## SrIr2In5 (Immm)
DFT (r2SCAN) results
wavelength (dip in reflectance): 700 nm
reflectance (dip in reflectance): 54 %

## Cu3Sn4 (C2/m)
DFT (r2SCAN) results
electrons per atom (filled shells, Cu 3d): 9.7
band centre from the Fermi level (filled shells, Cu 3d): -3.64 eV
electrons per atom (filled shells, Sn 5s): 1.6
band centre from the Fermi level (filled shells, Sn 5s): -7.16 eV
electrons per atom (filled shells, Sn 5p): 2.7
band centre from the Fermi level (filled shells, Sn 5p): -3.57 eV

## Y2MgSnO6 (R3)
DFT (r2SCAN) results
bulk over shear modulus: 1.89
longitudinal sound speed: 6.38 km/s
transverse sound speed: 3.56 km/s
mean sound speed: 3.96 km/s
Debye temperature: 508 K
minimum lattice thermal conductivity: 1.4 W/(m K)

## Nb2WMo6 (C2/m)
DFT (r2SCAN) results
absorption of a small sphere in water (400 to 700 nm): 10 μm²/μm³
absorption of a small sphere in water (700 to 1350 nm): 3.8 μm²/μm³